Calculated properties

crystal & symmetry & method & principal plasma energy ratio ħω_p,mid/ħω_p,max & ⟨ε$_2$^inter⟩ (λ = 800–2500 nm) & spectrally averaged (700–1350 nm) volume-normalised absorption of a small nanosphere in water [μm² per μm³] & spectrally averaged (400–700 nm) volume-normalised absorption of a small nanosphere in water [μm² per μm³] \\
\hline
ZrMgS$_2$ & #123 & r2SCAN meta-GGA & 1 & 17.1 & 7.9 & 45.6 \\